Calculated properties

At the r2SCAN meta-GGA level, LaRu₂Al₂ (#139) shows a magnetization M of 0.00 μ_B/atom.

According to r²SCAN+rVV10, ScHfZrCl₇ (#5) has a magnetization M of 0.00 μ_B/atom.

According to r²SCAN+D4, AsO₂Cl₃ (#7) has a ΔHf of -0.61 eV per atom.

According to r2SCAN meta-GGA, GdIrB₄ (#65) has a magnetization M of 0.00 μ_B/atom.

At the r2SCAN meta-GGA level, Li₇Zn₁₀Al₃ (#146) shows a ΔHf of -0.12 eV per atom.

At the DFT (PBEsol) level, KCuGaF₆ (#113) shows an energy width W of the d bands nearest the Fermi level of 3.27 eV, a largest hopping integral in the frontier d bands of 0.392 eV and a frontier d-level spread of 0.99 eV.

According to r2SCAN meta-GGA, Sc3Zr3N2S4 (R3m) has a bulk modulus of 147 GPa.

According to r²SCAN+rVV10, Ba₂AsF (#43) has a ΔHf of -2.29 eV per atom.

At the r2SCAN meta-GGA level, RuBeP (#129) shows a shear modulus μ of 48 GPa and a Young's modulus E of 134 GPa.

According to r²SCANh, NaLiCdSe₂ (#156) has a cell volume per atom of 23.2 Å3/atom.

According to HSE06 hybrid DFT, KGaSn2S6 (P1) has a calculated band gap of 3.01 eV.

According to r2SCAN meta-GGA, magnesium indium sulfide (#227) has a magnetization M of 0.00 μ_B/atom.

According to r²SCAN+rVV10, PbBiF₅ (#129) has a ΔHf of -2.59 eV per atom.

At the r2SCAN meta-GGA level, NaNiF₂ (#123) shows a cell volume per atom of 11.8 Å3/atom.

According to r2SCAN meta-GGA, BaBi2O4 (P21/m) has a cell volume per atom of 19.2 Å3/atom.

At the r2SCAN meta-GGA level, KBi(SeO4)2 (R-3) shows a magnetization M of 0.00 μ_B/atom.

According to an optimally tuned hybrid (PBE-based), KBr₂F (#123) has a tuned amount of Fock exchange in the short range of 43.7 % and a spread of the Wannier function used for tuning of 1.55 Å².

According to DFT (PBE), Ag₂CuF₄ (#14) has a cell volume per atom of 14.8 Å3/atom.

At the HSE06 hybrid DFT level, Rb₇K₃Cl₁₀ (#8) shows a calculated Eg (direct) of 5.77 eV.

At the the RPA on formation and cohesion (on PBEsol's orbitals) level, Li10N3Br (P-6m2) shows a RPA atomization energy per atom of 2.78 eV per atom and a RPA formation energy of -0.63 eV per atom.

At the r2SCAN meta-GGA level, Na₂B₄O₆(C₂O₄) (#1) shows a theoretical density of 2.14 g cm⁻³, an energy relative to the most stable decomposition products of 71 meV per atom and an atomization energy per atom of 6.03 eV per atom.

According to r2SCAN meta-GGA, Zr2MnSi2 (P4/mbm) has a ΔHf of -0.78 eV per atom.

According to r2SCAN meta-GGA, NaBeBN₂ (#57) has a magnetization M of 0.00 μ_B/atom.

According to HSE06 hybrid DFT, cesium perchlorate (#125) has a calculated band gap of 7.36 eV.